r2SCAN+rVV10 run on Lu₂PClF [P3̄m1] finished: atomic volume = 19.5 Å^3/atom
PBEsol, quasi-harmonic to first order run on ZnIn₄Sb₅ [I4̄] finished: average linear thermal expansion coefficient at room temperature (PBEsol) = 5.8 10⁻⁶/K, linear thermal expansivity α averaged from 300 K to 1000 K using the PBEsol functional = 6.3 10⁻⁶/K, average Grüneisen parameter at room temperature (PBEsol) = 0.62
r2SCAN, from the optical spectrum run on silver(II) oxide [P6₂22] finished: plasma frequency of the Drude term = 3.39 eV
r²SCAN run on Na2BeSiO4 [I-4] finished: ε_inf = 2.53, minimum optical vibrational frequency = 129 1/cm, frequency of the highest optical mode at the Γ point (LO–TO splitting included) = 1048 1/cm, inverse effective dielectric constant (1/ε_∞ − 1/ε_0) = 0.262
r²SCAN run on NaMgBi [P6₃mc] finished: atomic volume = 27.9 Å^3/atom
r²SCAN run on Rb₂Al₂As₂O₇ [P3̄m1] finished: atomic volume = 17.2 Å^3/atom
r²SCAN run on CsNaLi₃Cl₅ [Pm] finished: magnetic moment = 0.00 Bohr magnetons per atom
r²SCAN run on BiMg₂VO₆ [Cmcm] finished: static dielectric constant ε_0 = 12.9
r²SCAN run on ZrSnF₆ [Fm3̄m] finished: enthalpy of formation = -3.35 eV/atom
HSE06+D3 run on NbO₂I [P2₁/m] finished: enthalpy of formation = -2.05 eV/atom
r²SCAN run on Cd₄N₂Te [R3] finished: crystal density = 5.06 g/cm^3, E_hull (compound itself excluded from the hull) = 378 meV/atom, atomization energy per atom = 2.09 eV/atom
r²SCAN run on TlPb₃S₄ [Cmmm] finished: computed band-gap energy = 0.00 eV
r2SCAN+rVV10 run on MoO3·H2O [Cmc21] finished: atomic volume = 10.7 Å^3/atom
DD-r2SCANH run on dolomite calcium magnesium carbonate [R3̄] finished: offset of the lowest direct gap above the band gap computed with DD-r²SCANH = 0.53 eV
r²SCAN run on Na₂CaTa₂O₇ [I4/mmm] finished: conduction-band effective mass = 0.47 m_e
PBEsol run on AcNbO₃ [Imma] finished: crystal density = 9.07 g/cm^3, total DOS at the Fermi energy = 0.45 per eV per atom
r2SCAN+rVV10, averaged at 300 K run on chalcopyrite cadmium germanium arsenide finished: ⟨m_h*⟩ = 0.17 m_e [experimental value: hole mass = 0.3 m_e (chalcopyrite, 300 K)]
r²SCAN run on NaTi₂N₃ [I4/mmm] finished: splitting between the top two valence bands at the VBM = 0.00 eV, closest approach in energy of the next band to the lowest conduction band in the vicinity of the CBM = 2.24 eV, minimum VB1–VB2 splitting over states near the VBM = 0.00 eV, mean effective mass m* of the heavier charge carrier = 0.66 m_e
r2SCAN+rVV10 run on ZnIBr [I2₁2₁2₁] finished: crystal density = 4.60 g/cm^3, atomization energy per atom = 2.37 eV/atom
PBEsol run on TaReP [Pnma] finished: magnetic moment = 0.00 Bohr magnetons per atom
PBEsol, quasi-harmonic to first order run on MgPd6BBi [P4/nmm] finished: average linear thermal expansion coefficient at room temperature (PBEsol) = 12.2 10⁻⁶/K, linear thermal expansivity α averaged from 300 K to 1000 K using the PBEsol functional = 12.8 10⁻⁶/K, average Grüneisen parameter at room temperature (PBEsol) = 2.16, PBEsol thermal pressure coefficient at room temperature = 5.49 MPa/K
r2SCAN+rVV10 run on TaP2 [C2/m] finished: photon-energy span of the hyperbolic band = 0.00 eV, CIELAB chroma = 2, perceptual lightness L* = 74, red–green coordinate a* = -1, yellowness (b*) = 2, α_sol (flat surface) = 55 %
r2SCAN+rVV10 run on TlTcO4 [Pnma] finished: magnetic moment = 0.00 Bohr magnetons per atom
r2SCAN+D4 run on alpha-ZrNCl [Pmmn] finished: smallest principal effective mass of holes = 0.38 m_e, splitting between the top two valence bands at the VBM = 0.97 eV, mean in-plane effective mass of electrons m_e* = 0.38 m_e